r2SCAN+SOC predicts that Zr$_{3}$In$_{2}$Si (P4/mmm) (lattice fixed to that of Zr$_{3}$In$_{2}$Al) has a DOS near E$_{F}$ (about ±0.2 eV) of 0.557 states/eV per atom.
vdW-DF-cx predicts that Zr$_{6}$WPt (I4/mmm) (at 4.5 GPa) has a DOS near E$_{F}$ (about ±0.2 eV) of 1.045 states/eV per atom.